DFT results

MoTiWS6, sheet, -1% uniaxial strain in its plane, at right angles to a shortest lattice vector | PBE | a-axis lattice constant: 3.234 Å | b: 16.70 Å | mean distance to the closest neighbouring atom: 2.404 Å | vertical height h between the lowest and highest atoms: 3.202 Å | d_min(S–first shell): 2.380 Å | longest center-to-vertex distance in the S coordination polyhedron: 2.492 Å
WBiLiO6 (space group Imma, #74) | vdW-DF-C09 | electron band mass: 0.81 m_e
CuAu-ordered AlGaN2 | PBE | lowest Γ-point phonon frequency excluding acoustic modes (imaginary reported as negative): 249.9 cm^-1
PbSnGeSi3N8 (space group Pm, #6), -1% biaxial strain in the (001) plane | PBE | calculated minimum vertical band gap: 1.069 eV
WSeTe, sheet, -2.4% biaxial strain in its plane | HSE06@PBE | calculated bandgap energy: 1.76 eV
ZnPbSeTe (space group R3m, #160) | PBEsol | ΔE_f: -0.32 eV per atom
ScPb2TaO6 (space group Pmm2), +1% uniaxial strain along [001] | PBE | total energy per atom referenced to zero strain: 0.096 meV atom⁻¹ | applied uniaxial stress (σ > 0 for tension): 0.407 GPa
Ga5AlN6 (space group Cm) | PBE | a-axis lattice constant: 16.64 Å | b: 3.203 Å | c: 5.211 Å | D_calc: 5.496 g/cc | mean distance to the closest neighbouring atom: 1.945 Å | angle between the a and c axes of the conventional cell: 90.03 °